Simulation summary

- gaseous Rh(CO)3⁺, cation of: tricarbonylrhodium: ωB97M-V//ωB97X-D3(BJ) GS spin multiplicity 1
- Ge at the Σ5 (310)[001] symmetric tilt grain boundary in fcc Cu, substituting for Cu 1.1 Å from the boundary plane, one solute atom per 0.81 nm²: DFT-r2SCAN (remark: this method missed its lab check) solute segregation energy, referenced to a substitutional site in bulk Cu (negative values favour segregation) -0.39 eV
- Ir(C2H4)2(acac)/Ir(211), acac: acetylacetonate: rev-vdW-DF2 shortest Ir(adsorbate)–Ir(surface) bond length 2.69 angstrom, nearest surface Ir distance from adsorbate C 2.21 angstrom, nearest surface Ir distance from adsorbate H 1.77 angstrom, nearest surface Ir distance from adsorbate O 2.07 angstrom, maximum Ir–C bond distance in the adsorbate 2.16 angstrom, adsorbate C–H bond length 1.23 angstrom
- a-SiO2 with an OH site density of 4.1 sites/nm², reaction [C2H3O2]* + MoO2Br2 → Br* + [C2H3O2]MoO2Br at a full inhibitor layer of acetic acid (bound by AcOH + OH* → C2H3O2* + H2O; 3.4 per nm²), surface cell area 1.45 nm²: ωB97M-V//r²SCAN+rVV10 (remark: not checked against measurements; one patch of a glass that a learned potential made; the slab has a lower form) ΔE_rxn (separated reactants → separated products) 0.79 eV
- gas-phase dissociation HfCp(OH)3⁻ → HfCp(OH)2⁻ + OH: ωB97M-V//ωB97X-D3(BJ) (remark: not checked against measurements; the ion is at best metastable) reaction energy for dissociation at 0 K 4.51 eV
- ZnInGaO4 [#160], scandium atom occupying a gallium lattice site: DFT-r2SCAN (remark: this charge state isn't settled) distance between Sc and its nearest neighbor O in the +1 charge state 1.99 angstrom, Sc off-site displacement, q = +1 0.03 angstrom
- clean TiN(100) surface, reaction [C6H3N3]H* + RuO4 → [C6H3N3]ORuO2(OH)* at a full inhibitor layer of benzotriazole (bound by benzotriazole → C6H4N3* + ½ H2; 5.0 per nm²), surface cell area 1.78 nm²: optB88-vdW//r²SCAN+rVV10 (remark: not checked against measurements) reaction energy before product desorption, relative to the separated reactants -1.45 eV
- gas-phase reaction GaMe3(OH2) → GaMe3 + H2O: ωB97M(2)//PBE0-D3(BJ) (remark: this method missed its lab check) bond dissociation enthalpy at 298 K 38.2 kJ/mol
- Zn/Zr co-substituted wurtzite AlN with cation-site fractions of 8.33% Zn and 8.33% Zr, zero pressure, single Al40Zn4Zr4N48 SQS realization, uniform (no nucleation or domain walls) switching through the layered hexagonal structure: HSE06 on r²SCAN+rVV10 geometries computed E_g (at the transition state) 3.17 eV
- diamond cubic Si [#227], scandium interstitial, charge +1, spin 1, about C3v symmetry, nucleus: Si with 4 Si at 2.35 to 2.48 Å and 1 Sc at 2.77 Å, 2.77 Å from the atom with the most spin, mean of 3 alike: PBEsol on HSE06 geometries (remark: the ground state is unsure; the isotropic part lacks core polarization) isotropic hyperfine interaction with the ²⁹Si nucleus 2.26 MHz, b(²⁹Si) (A∥ = a + 2b) -1.24 MHz
- gas-phase dissociation AlH(OMe)2⁻ → AlH(OMe)⁻ + OCH3: ωB97M-V//ωB97X-D3(BJ) (remark: not checked against measurements; the ion is at best metastable) reaction energy for dissociation at 0 K 3.63 eV
- clean NiAl(110) surface, surface Ni atom (bonded to 6 Al and 4 Ni, and to Al of the adsorbate; 0.2 Å below the adsorbate-free surface's top heavy atom; one of 2 alike) beside intact adsorbed AlEt3, surface coverage 1.08 nm⁻²: r²SCAN on r²SCAN+rVV10 geometries net Bader charge of the nickel atom in the ground state -1.71 e, final-state Bader charge of Ni, including the core-hole charge -0.85 e
- symmetric [1-100] tilt GB on the (22-43) plane in hcp Ti: DFT-r2SCAN (remark: r2SCAN puts another bulk phase lower; the boundary is a wide layer) radius of the largest empty sphere, measured to the nearest atom center 2.10 angstrom
- gas-phase dissociative ionization e⁻ + ZrCpH3 → ZrCpH2⁺ + H + 2 e⁻: B2GP-PLYP-D3(BJ)//ωB97X-D3(BJ) (remark: not checked against measurements) thermodynamic threshold energy at 0 K 9.30 eV
- hydroxylated m-ZrO2(-111) with 4.5 × 10¹⁴ bridging OH/cm², butanethiol adsorbed, at a gas pressure of 10 Pa, in a 1.33 nm² simulation cell: transition-state theory on optB88-vdW//r²SCAN+rVV10 (remark: not checked against measurements; includes a rearrangement of the surface) base-10 logarithm of the equilibrium fractional coverage of the intact adsorbate at 250 °C, without reactions -2.9
- interstitial H2 in amorphous InGaZnO_x (In:Ga:Zn = 2:1:2): DFT-HSE06 (remark: a learned potential made the glass; not checked against measurements) standard deviation over void-adjacent sites of the lowest single-step barrier for H2 dissociation into a metal-bound H and a hydroxyl in charge state 0 0.05 eV, std. dev. among sites neighboring voids of the lowest single-hop E_a for H2 migration (charge 0) 0.28 eV
- Mo((CH3)3CN)2(N(CH3)2)2 adsorbed on Mo(110) precovered with 4.6 CN per nm², 1.75 nm² cell: rev-vdW-DF2 (remark: the surface itself rearranges; the layer rearranges into a higher form than its reference, and a lower one may exist) net Bader charge of the adsorbate -1.21 e, ΔWF on adsorption -1.14 eV, highest-frequency harmonic mode of the adsorbate 3150 1/cm
- tetragonal (P42/nmc) HfO2 with Y on 9.38% of the cation sites and P on 9.38% of the cation sites, stress-free, one quasi-random Hf26Y3P3O64 cell: r²SCAN+rVV10 (remark: the tetragonal cell is distorted, and is tetragonal only on average) crystal volume per cation-sublattice site 33.44 Å^3
- YAG (Y3Al5O12), carbon atom occupying an oxygen lattice site: r²SCAN with HSE06 band edges (remark: an unsure finite-size correction; a charge may not be stable; the host's gap may be too narrow) (+4/+3) charge transition level above the VBM 2.51 eV, (+4/+3) charge transition level below the CBM 3.74 eV, (+3/+2) charge transition level above the VBM 2.62 eV, (+3/+2) charge transition level below the CBM 3.63 eV
- thermal ALD process for TaSi2 with Ta(CH3)3Cl2 as the first precursor and SiH4 as the second reactant on Si-terminated TaSi2(10-12), doses: 10 Pa for 2 s then 100 Pa for 10 s, with 5 s purges: a mean-field microkinetic model on RPBE//rev-vdW-DF2 (worse than guessing on published processes) (remark: this model missed its lab check; the model has no sink for the precursor's carbon, so any that stays limits growth; saturation is unsure, as dense layers rebuild the surface; no growth of TaSi2; that may be false, as this functional puts deposition too far uphill) net per-cycle Si growth at 100 °C 0.00 atoms/nm², net per-cycle Ta growth at 100 °C 0.00 atoms/nm², net per-cycle Si growth at 200 °C 0.00 atoms/nm², net per-cycle Ta growth at 200 °C 0.00 atoms/nm², net per-cycle Si growth at 300 °C 0.00 atoms/nm², net per-cycle Ta growth at 300 °C 0.00 atoms/nm²
- amorphous indium gallium zinc oxide with an atomic ratio of In:Ga:Zn = 3:1:1, H atom (neighbours Zn at 1.78 Å (which has 4 O), In at 1.79 Å (4 O); nearest O at 2.44 and 2.59 Å) at an O vacancy holding two H (charge 0; as two H on metals; the missing O was bonded to 2 In and 2 Zn; nearest metals Zn at 1.9 Å, In at 2.2 Å, Zn at 2.5 Å, In at 2.5 Å and Zn at 3.0 Å): HSE06 on r²SCAN geometries (remark: such values missed their lab check, which had only other elements; a learned potential made the glass) ²H QCC (C_Q) 0.060 MHz, asymmetry parameter of the nuclear quadrupole interaction 0.45
- isolated neutral Si–Se atom pair, best candidate found for the electronic ground state: scalar-relativistic r²SCAN splitting between the two lowest-energy electron configurations found (R = 0.7 Å) 0.57 eV
- In adatom on free-standing monovacancy graphene (one C atom missing): rev-vdW-DF2 on r²SCAN+rVV10 geometries (remark: the same calculation in r2SCAN+rVV10 missed its lab check) E_ads at the most favorable site, referenced to the isolated atom, positive for binding 2.71 eV, energy at the top of the pass-through barrier, relative to the atom far from the sheet 1.62 eV, energy of the lowest-energy site referenced to the adatom on the pristine sheet -1.77 eV, transition-state energy for passing through the sheet, relative to an adatom on the pristine sheet 2.56 eV
- [Ru(C6H6O7)(H2O)4]⁺(aq), octahedral, doublet, ligand bound by 1 alcohol O and 1 carboxyl O, protonated at carboxyl O ×2; ligand, in any protonation state: citrate: ωB97M-V/SMD//B3LYP-D4 with 12 explicit outer waters net IAO charge on the outer-sphere waters 0.50 e